compound & symmetry & system & functional & result & measured \\
\hline
LN (LiNbO$_3$) & Pna2$_1$ & - & RPBE & calculated minimum vertical band gap 3.211 eV & LiNbO3 (R3c): smallest direct gap = 3.9 eV (single crystal, 298 K, direct transition) \\
PbZn$_5$S$_6$ & P3m1 & - & GGA-PBEsol & calculated minimum vertical band gap 1.102 eV & - \\
Li$_8$VO$_6$ & R-3 & at p = 9 GPa & WC & volume 8 Å³ per atom & - \\
InScGaAlO$_6$ & R3 & uniaxial [0001] strain of -0.75% & MACE-MPA-0 (machine-learned potential) & strain energy per atom 0.451 meV per atom; longitudinal stress in uniaxial tension (+) or compression (−) -1.766 GPa & - \\